DFT results

HSE06 on r2SCAN geometries run on amorphous indium zinc oxide with an atomic In:Zn ratio of 1:5, In atom (bonded to 4 O; to 5 O without the defect; 2.10 Å from the defect) at an O vacancy holding two H (charge +2; as one H on metal and a hydroxyl; the missing O was bonded to 3 In; nearest metals In at 2.1 Å, In at 2.2 Å, In at 2.9 Å, Zn at 3.5 Å and In at 3.6 Å) (remark: such values missed their lab check, which had only other elements; a learned potential made the glass) finished: quadrupole coupling C_Q of ¹¹⁵In = -457 MHz
PBEsol run on Ag/Ta(110) surface alloy with 0.25 ML Ag in the top layer (remark: the added element's arrangement is assumed) finished: work function = 4.51 eV
harmonic transition-state theory on RPBE//rev-vdW-DF2 run on CH2NC dissociation into CH2 and CN on the Si-terminated (011) surface of MnP-type RhSi (lattice axes b < a < c) finished: log10 of the forward rate constant in s⁻¹ (200 °C) = 1.0, log10 of the forward rate constant in s⁻¹ (300 °C) = 3.4, log10 of the forward rate constant in s⁻¹ (400 °C) = 5.0, log10 of the backward rate constant in s⁻¹ (300 °C, per site at unit coverages) = 0.9
r2SCAN+rVV10 run on amorphous Ta2O5, one H2O molecule, at one cell's bottleneck, in a ring of 7 Ta and 7 O atoms, centred 1.98 Å from the nearest atom of the undisturbed glass, closest contact H to O 1.80 Å, at the transition state (remark: a learned potential made the glass; bonds of the glass change; for the intact gas, which may also react with the glass; one of the path's saddles is unconfirmed, so the barrier may be too low; a lower path may be missing) finished: harmonic wavenumber of the guest with the glass held still (highest mode) = 3760 cm-1, harmonic wavenumber of the guest with the glass held still (2nd highest mode) = 3580 cm-1, harmonic wavenumber of the guest with the glass held still (3rd highest mode) = 1550 cm-1, harmonic wavenumber of the guest with the glass held still (4th highest mode) = 740 cm-1, harmonic wavenumber of the guest with the glass held still (5th highest mode) = 660 cm-1, harmonic wavenumber of the guest with the glass held still (6th highest mode) = 310 cm-1